Computed values

HfTa$_{2}$TiN$_{2}$ (#6) | DFT (PBEsol) | v$_{L}$ (polycrystal): 5.766 km/s | shear sound speed (polycrystalline): 3.263 km/s | Debye temperature (elastic): 456.9 K
Ba2SrSc (F-43m) | MACE-MPA-0 (machine-learned potential) | v$_{L}$ (polycrystal): 2.433 km/s | shear sound speed (polycrystalline): 1.118 km/s | Debye temperature (elastic): 103.8 K
Hf$_{3}$InN$_{4}$ (#221) | r2SCAN meta-GGA | v$_{L}$ (polycrystal): 5.768 km/s | shear sound speed (polycrystalline): 3.195 km/s | Debye temperature (elastic): 463.9 K
Mo$_{5}$WPt$_{2}$ (#12) | DFT (PBEsol) | v$_{L}$ (polycrystal): 5.496 km/s | shear sound speed (polycrystalline): 2.785 km/s | Debye temperature (elastic): 374.3 K
NiPt$_{2}$Ag$_{3}$Bi$_{6}$ (#148) | DFT (PBEsol) | v$_{L}$ (polycrystal): 3.138 km/s | shear sound speed (polycrystalline): 1.422 km/s | Debye temperature (elastic): 167.2 K
HfZr$_{3}$C (#221) | PET-OMAD-S (machine-learned potential) | v$_{L}$ (polycrystal): 4.974 km/s | shear sound speed (polycrystalline): 2.657 km/s | Debye temperature (elastic): 331.4 K
Ga$_{6}$SbAs$_{5}$ (#8) | PET-OMAD-S (machine-learned potential) | v$_{L}$ (polycrystal): 4.264 km/s | shear sound speed (polycrystalline): 2.378 km/s | Debye temperature (elastic): 273.5 K
Rb$_{2}$VMnF$_{6}$ (#225) | MACE-MPA-0 (machine-learned potential) | v$_{L}$ (polycrystal): 4.912 km/s | shear sound speed (polycrystalline): 2.826 km/s | Debye temperature (elastic): 371.8 K
Ti$_{6}$AlIn$_{2}$N$_{3}$ (#12) | DFT (PBEsol) | v$_{L}$ (polycrystal): 6.822 km/s | shear sound speed (polycrystalline): 3.938 km/s | Debye temperature (elastic): 544.2 K
RbSrMg$_{4}$ (#216) | DFT (PBEsol) | v$_{L}$ (polycrystal): 4.008 km/s | shear sound speed (polycrystalline): 2.258 km/s | Debye temperature (elastic): 234.1 K
SrHfNbVO$_{8}$ (#8) | HSE12s+SOC | v$_{L}$ (polycrystal): 4.632 km/s | shear sound speed (polycrystalline): 2.580 km/s | Debye temperature (elastic): 339.1 K
cubic perovskite BaSiO3 (Pm-3m) | rigid-ion Morse (force field) | v$_{L}$ (polycrystal): 6.947 km/s | shear sound speed (polycrystalline): 3.508 km/s | Debye temperature (elastic): 521.1 K
GaAl$_{2}$P$_{2}$Sb (#44) | DFT-LDA | v$_{L}$ (polycrystal): 5.905 km/s | shear sound speed (polycrystalline): 3.296 km/s | Debye temperature (elastic): 387.1 K
NbTi$_{3}$C$_{2}$ (#6) | DFT (PBEsol) | v$_{L}$ (polycrystal): 6.564 km/s | shear sound speed (polycrystalline): 3.124 km/s | Debye temperature (elastic): 444.0 K
MgZrCuAg (#216) | PET-OMAD-S (machine-learned potential) | v$_{L}$ (polycrystal): 4.609 km/s | shear sound speed (polycrystalline): 2.286 km/s | Debye temperature (elastic): 296.0 K
AgCuZnSiTe$_{3}$Se (#1) | DFT (PBEsol) | v$_{L}$ (polycrystal): 3.856 km/s | shear sound speed (polycrystalline): 1.945 km/s | Debye temperature (elastic): 219.1 K
Y$_{3}$Ru$_{2}$Au (#123) | DFT (PBEsol) | v$_{L}$ (polycrystal): 4.291 km/s | shear sound speed (polycrystalline): 2.160 km/s | Debye temperature (elastic): 265.5 K
CuAgAl2Se2Te2 (P1) | DFT (PBEsol) | v$_{L}$ (polycrystal): 4.133 km/s | shear sound speed (polycrystalline): 2.061 km/s | Debye temperature (elastic): 234.5 K
CdRh$_{2}$Zn (#225) | PET-OMAD-S (machine-learned potential) | v$_{L}$ (polycrystal): 4.729 km/s | shear sound speed (polycrystalline): 2.240 km/s | Debye temperature (elastic): 306.9 K
Co2FeZn (P4/mmm) | DFT (PBEsol) | v$_{L}$ (polycrystal): 5.803 km/s | shear sound speed (polycrystalline): 2.956 km/s | Debye temperature (elastic): 441.9 K
Zr$_{8}$SeS$_{3}$ (#44) | DFT (PBEsol) | v$_{L}$ (polycrystal): 5.770 km/s | shear sound speed (polycrystalline): 3.149 km/s | Debye temperature (elastic): 384.6 K
Y$_{2}$CuAl (#225) | PET-OMAD-S (machine-learned potential) | v$_{L}$ (polycrystal): 4.517 km/s | shear sound speed (polycrystalline): 2.434 km/s | Debye temperature (elastic): 289.4 K
Mg$_{2}$InHf$_{3}$Ir$_{6}$ (#71) | DFT (PBEsol) | v$_{L}$ (polycrystal): 4.580 km/s | shear sound speed (polycrystalline): 2.432 km/s | Debye temperature (elastic): 320.3 K
Hf$_{4}$Au$_{4}$In$_{3}$Ga (#215) | HSE12 | v$_{L}$ (polycrystal): 4.189 km/s | shear sound speed (polycrystalline): 2.303 km/s | Debye temperature (elastic): 274.2 K